orthorhombic Ti3CoRu2Si3 (Amm2) by DFT-r2SCAN (remark: doubtful: the average over energy may be far from the value at the Fermi level itself, and can even change the other way) → near-Fermi-level density of states (DOS, window half-width ≈ 0.4 eV) 0.590 states/eV per atom
trigonal NbMo3Se4Te4 (P3m1), substitutional chromium impurity at the molybdenum site (Cr_Mo) (next to 6 Se), 1 of 9 replaced by DFT-HSE06 → highest spin magnetic moment among all atomic sites 2.822 μ_B
orthorhombic ZrTi3N2 (Amm2), neutral missing titanium atom (v_Ti) (site 2 of 2), 24-site supercell by DFT-PBEsol → near-Fermi-level density of states (DOS, window half-width ≈ 0.4 eV) 0.628 states/eV per atom
(010) monoclinic Cs2BaCd2O4 surface (C2/m), film thickness 7.9 Å by SCAN+rVV10 → conduction band minimum below the vacuum level 1.66 eV
(010) monoclinic Rb2Na3Br5 surface (C2/m), film thickness 4.5 Å by DFT (LDA) (remark: doubtful: it includes the strain energy of another functional's geometry) → specific surface energy 0.26 J m-2
(10-10) Ti2ZnN MAX phase surface, film thickness 7.8 Å by DFT-PBEsol → E_vac − E_F 3.98 eV
(100) monoclinic Ba2Mg6In surface (C2/m), film thickness 10.6 Å by optB88-vdW → E_vac − E_F 2.78 eV
orthorhombic Pd6Cu5Ge (Immm), neutral antisite palladium on the copper sublattice (Pd_Cu) (next to 6 Cu and 8 Pd), vs. pure elements, 24 atoms/cell by DFT (LDA) (remark: doubtful: it includes the strain energy of another functional's geometry) → E_form 0.15 eV
(100) tetragonal HfZrTa2Si2 surface (I4mm), film thickness 9.5 Å by BEEF-vdW → specific surface energy 2.53 J m-2
CaZrP2O8 (C2/m) by DFT-HSE06 → enthalpy of formation -3.00 eV atom⁻¹
orthorhombic Cu2CdSiSe4 (Pmn21), substitutional tellurium impurity at the copper site (Te_Cu), 1 of 8 replaced by MACE-MPA-0+D3(BJ) (machine-learned potential) → ΔE_sub 1.61 eV
(100) tetragonal In5P4As surface (I-4), film thickness 18.7 Å by HLE16 → conduction band minimum below the vacuum level 4.33 eV
orthorhombic Cd4HgS5 (Imm2) by WC (remark: without LO-TO splitting) → maximum zone-center phonon frequency (no LO-TO splitting) 301 cm^-1
Ti2Ta2Zn (Fmmm), (100) surface, 5.2 Å film by DFT-r2SCAN → computed energy band gap 0.00 eV
(100) tetragonal Ca2Pd3 surface (P4/mbm), film thickness 10.5 Å by HISS → E_vac − E_F 2.95 eV
AgBF5 (P4/n), O substituting for F (2-fold site), 2.5% O by DFT-r2SCAN → lattice constant a 6.628 angstrom, unit-cell edge length c 4.012 angstrom, mean distance between the dopant and its 2 nearest neighbours 1.917 angstrom, relative change in mean atomic volume -0.368 %
orthorhombic Cu8In (Immm) by DFT-PBEsol → computed energy band gap 0.00 eV
(100) monoclinic Ca3PdZn8 surface (C2/m), film thickness 13.1 Å by DFT-PBEsol → E_vac − E_F 3.35 eV
Ga8P7As (Cm), neutral P vacancy (site 7 of 7), 32-atom cell, from the pure elements by DFT-PBEsol (remark: doubtful: it relaxed to a cell whose proportions differ from the given one's by over 8%) → E_form 3.28 eV
rhombohedral Ta4MoSSe9 (R3m), neutral antisite sulfur on the selenium sublattice (S_Se) (site 1 of 9), vs. pure elements, 45 atoms/cell by HSE06+D3(BJ) (remark: doubtful: it includes the strain energy of another functional's geometry) → E_form -0.44 eV
rhombohedral MgCdIn4O8 (R3m), neutral missing indium atom (v_In) (4-fold site), vs. pure elements, 28 atoms/cell by PET-OMat-S (machine-learned potential) → E_form 7.35 eV
(100) tetragonal Ba2UCuO6 surface (I4/m), film thickness 11.4 Å by DFT-PBEsol → highest spin magnetic moment among all atomic sites 0.552 μ_B
(110) tetragonal La2AsSb surface (P4/mmm), film thickness 15.7 Å by DFT-r2SCAN → E_vac − E_F 3.93 eV
trigonal Mg3Cd3S2Se4 (P3m1), substitutional arsenic impurity at the sulfur site (As_S) (next to 4 Mg), 1 of 8 replaced by DFT-HSE06 (remark: doubtful) → computed max. energy gap near E_F 0.970 eV